DFT results

crystal & case & functional & remark & one third of the trace of the optical dielectric tensor \\
\hline
Hf0.5Zr0.5O2 (polar orthorhombic, No. 29) doped with Ta on 3.12% of cation sites and N on 1.56% of anion sites & stress-free, one quasi-random Zr16Hf15TaO63N cell & DFT-PBEsol & not checked against measurements & 5.43 \\